SrCa2YRh [P4/mmm] / r2SCAN / Vzz at the Sr nucleus 1.48 ×10²¹ V/m² / electric field gradient asymmetry η at the strontium nucleus 0.00 / absolute value of the nuclear quadrupole coupling constant of strontium 10.9 MHz / highest nuclear quadrupole resonance frequency of strontium 1.82 MHz / Vzz at the Ca nucleus -4.75 ×10²¹ V/m² / electric field gradient asymmetry η at the calcium nucleus 0.13
Mg₂Ag₂Zn₁₅ [R3̄m, No. 166] / r2SCAN / Ag 4d projected DOS at the Fermi level (states/eV per Ag atom) 0.034 / Zn 3d projected DOS at the Fermi level (states/eV per Zn atom) 0.007
ScInWO₆ [P3̄1c, No. 163] / r2SCAN / absolute value of the nuclear quadrupole coupling constant of oxygen 2.86 MHz / highest nuclear quadrupole resonance frequency of oxygen 0.823 MHz
grattarolaite (Fe₃O₃(PO₄)) [R3m, No. 160] / r²SCAN+U shifted to the HSE06 gap / refractive index for 589 nm light polarised normal to the c axis 2.02 / nc(589 nm) 2.06